Relaxed structures from a DFT study of these cases:
- perovskite BaTiO3 with 4 La for Ba and 4 Sc for Ti in 8 formula units; one quasi-random cell, stress-free
- perovskite LaScO3; stress-free

They can include metastable forms, forms that only their symmetry keeps from distorting, and reference structures, such as a clean host or a free molecule. Many lattices were held, and may come from another functional. Learned potentials proposed many of the starting structures, and made any amorphous part.

A crystal, started in the perovskite structure (4 Ba, 4 La, 24 O, 4 Sc and 4 Ti atoms), loosely relaxed in PBEsol with the lattice free:
40
Lattice="8.0145 -0.002 -0.0328 -0.002 8.0188 -0.0344 -0.0328 -0.0345 8.0079" pbc="T T T"
Ba 8.011 0.014 -0.014
O 5.981 1.765 0.036
Ba 0.03 3.991 0.018
La 4.088 4.102 0.021
O 5.515 6.244 -0.033
La 4.059 0.142 0.052
O 6.001 3.925 1.636
O 2.2 0.092 1.832
O 3.927 2.208 1.78
O 7.996 6.098 1.757
Ti 6.07 2.048 1.984
Sc 2.001 6.023 1.968
Sc 5.99 6.022 1.974
O 5.771 0.101 2.117
Ti 2.08 2.044 2.064
O 7.953 1.953 2.102
O 1.806 3.92 2.089
O 3.976 5.679 2.282
O 2.127 1.989 3.949
O 5.801 2.347 3.891
Ba 0.007 -0.017 4.014
Ba 3.979 0.038 4.027
La 0.109 4.049 4.025
La 4.059 4.105 4.037
O 6.223 5.505 3.972
O 1.742 5.896 4.042
O 3.901 6.021 5.631
O 0.068 2.226 5.777
O 6.104 7.989 5.751
O 2.239 3.917 5.884
Sc 5.994 1.989 5.973
Sc 5.997 5.986 5.977
Ti 2.019 6.069 5.989
O 1.887 7.945 6.038
Ti 2.017 2.069 6.077
O 0.08 5.742 6.127
O 3.893 1.75 6.173
O 5.615 3.966 6.271
O 2.341 5.868 7.898
O 1.888 2.046 7.951

A crystal, started in the perovskite structure (BaLaScTiO6), relaxed in PBEsol with the lattice free:
{"group": "Cc", "cell": {"a": 11.286, "b": 11.335, "c": 8.047, "beta": 90.41}, "sites": [["Ba", "4a", 0.0037, 0.0009, 0.4975], ["Ba", "4a", 0.2527, 0.2478, 0.0039], ["La", "4a", 0.0094, 0.4995, 0.0214], ["La", "4a", 0.2577, 0.2486, 0.5153], ["O", "4a", 0.0053, 0.2791, 0.0115], ["O", "4a", 0.0935, 0.3976, 0.2794], ["O", "4a", 0.12, 0.1065, 0.7509], ["O", "4a", 0.1403, 0.3575, 0.7059], ["O", "4a", 0.1406, 0.1455, 0.2565], ["O", "4a", 0.2334, 0.4747, 0.0043], ["O", "4a", 0.2575, 0.0094, 0.4959], ["O", "4a", 0.3545, 0.3536, 0.2934], ["O", "4a", 0.3568, 0.1361, 0.7466], ["O", "4a", 0.3887, 0.3745, 0.7231], ["O", "4a", 0.3923, 0.0993, 0.2411], ["O", "4a", 0.4916, 0.2576, 0.9917], ["Sc", "4a", 0.0011, 0.2504, 0.7551], ["Sc", "4a", 0.2507, 0.4992, 0.7561], ["Ti", "4a", 0.007, 0.2487, 0.2581], ["Ti", "4a", 0.2577, 0.0044, 0.763]]}

A crystal, started in the perovskite structure (BaLaScTiO6), relaxed in r2SCAN+rVV10 with the lattice free:
{"group": "Cc", "cell": {"a": 11.323, "b": 11.367, "c": 8.077, "beta": 90.41}, "sites": [["Ba", "4a", 0.0029, 0.0007, 0.4983], ["Ba", "4a", 0.2525, 0.2488, 0.0035], ["La", "4a", 0.0082, 0.4999, 0.0196], ["La", "4a", 0.256, 0.2498, 0.5144], ["O", "4a", 0.0044, 0.2772, 0.0118], ["O", "4a", 0.0948, 0.3963, 0.2769], ["O", "4a", 0.121, 0.1071, 0.7504], ["O", "4a", 0.1399, 0.3579, 0.7105], ["O", "4a", 0.1399, 0.1449, 0.2567], ["O", "4a", 0.2349, 0.4785, 0.0044], ["O", "4a", 0.2579, 0.0089, 0.4954], ["O", "4a", 0.3553, 0.3543, 0.2903], ["O", "4a", 0.3576, 0.1351, 0.7466], ["O", "4a", 0.3885, 0.3738, 0.7266], ["O", "4a", 0.3916, 0.0997, 0.2421], ["O", "4a", 0.4937, 0.2554, 0.9917], ["Sc", "4a", 0.0008, 0.2504, 0.755], ["Sc", "4a", 0.2505, 0.4994, 0.7559], ["Ti", "4a", 0.0066, 0.2487, 0.2575], ["Ti", "4a", 0.2573, 0.0045, 0.763]]}

A crystal, started in the perovskite structure (BaLaScTiO6), relaxed in LDA with the lattice free:
{"group": "Cc", "cell": {"a": 11.177, "b": 11.231, "c": 7.976, "beta": 90.51}, "sites": [["Ba", "4a", 0.003, 0.0009, 0.4971], ["Ba", "4a", 0.2526, 0.2479, 0.0033], ["La", "4a", 0.0084, 0.4998, 0.0199], ["La", "4a", 0.2558, 0.2483, 0.5142], ["O", "4a", 0.0057, 0.2777, 0.0118], ["O", "4a", 0.0941, 0.3972, 0.2786], ["O", "4a", 0.1202, 0.107, 0.7504], ["O", "4a", 0.1404, 0.3575, 0.7074], ["O", "4a", 0.1417, 0.1444, 0.2574], ["O", "4a", 0.2333, 0.4756, 0.0042], ["O", "4a", 0.2578, 0.0085, 0.4975], ["O", "4a", 0.3543, 0.3532, 0.2923], ["O", "4a", 0.3577, 0.1366, 0.7463], ["O", "4a", 0.3889, 0.3751, 0.7244], ["O", "4a", 0.3932, 0.0988, 0.2436], ["O", "4a", 0.4926, 0.2567, 0.9923], ["Sc", "4a", 0.001, 0.2503, 0.7552], ["Sc", "4a", 0.2507, 0.4994, 0.7558], ["Ti", "4a", 0.006, 0.2493, 0.2571], ["Ti", "4a", 0.2568, 0.0035, 0.7618]]}
